Computed values

According to LDA, beta-lead dioxide has a lowest zone-centre optic mode frequency (negative when imaginary) of -29.08 1/cm.
According to optB88-vdW, PtNiLa2Si2 [Pc] has a density of states within about 0.4 eV of the Fermi energy of 0.729 states/eV per atom.
At the GGA-PBEsol level, Ca2AuP [Fm-3m] (remark: without LO-TO splitting) shows a top zone-centre optical mode of 201 1/cm.
At the HSE level, calcium nitride [C2/m] shows a theoretical energy gap of 2.4 eV. In the lab, Ca3N2 (α, anti-bixbyite, Ia-3) shows a band gap of 1.55 eV.
According to LDA, AlZn3Pt4 [I4/mmm] has a formation energy from the elements of -0.7 eV per atom.
According to vdW-DF2, L12 CuPd3 (remark: without LO-TO splitting) has a top zone-centre optical mode of 189 1/cm.
At the r²SCAN level, Ta2SrBaO6 [P4/mmm] (shear strain of +3.6% between the [001] and [110] directions) shows a total EPC strength λ of 0.237 and an electron MFP at 300 K of 15.30 nm.
According to rVV10, VSc3O4Br4 [Fmm2] (under 3 GPa) (remark: without LO-TO splitting) has a top zone-centre optical mode of 654 1/cm.
According to MS1, CuAgBa2As2 [P-6m2] has an average volume per atom of 27 Å³ per atom.
According to rVV10, AlInTeS2 [Cm] has a formation energy from the elements of -0.6 eV per atom.
At the SCAN level, zinc blende mercury selenide [F-43m] (-3% biaxial strain in (111), no Poisson relaxation) shows an E_strain of 20.28 meV atom⁻¹ and an average in-plane normal stress (+ tensile, − compressive) of -3.940 GPa.
At the r2SCAN+D4 level, CdNa2KH5 [Immm] (in the KNa2MgH5 lattice) (remark: without LO-TO splitting) shows a top zone-centre optical mode of 1538 1/cm.
According to HSE, Sc2HfN [Immm] (-1.2% biaxial strain in the (001) plane) has a density of states within about 0.2 eV of the Fermi energy of 0.480 states/eV per atom, an average electron speed at the Fermi level of 3.770 10⁵ m/s, an E_strain of 5.166 meV atom⁻¹ and an average in-plane normal stress (+ tensile, − compressive) of -3.907 GPa.
According to r²SCAN, GaGeSb2 [R-3m] has an average volume per atom of 24 Å³ per atom.
At the B3PW91 level, BiIr2Hf2Sb [P-4m2] shows a theoretical energy gap of 1.2 eV.
At the PET-OMat-S (machine-learned potential) level, beta-platinum(II) iodide [P2_1/c] shows an average volume per atom of 40 Å³ per atom.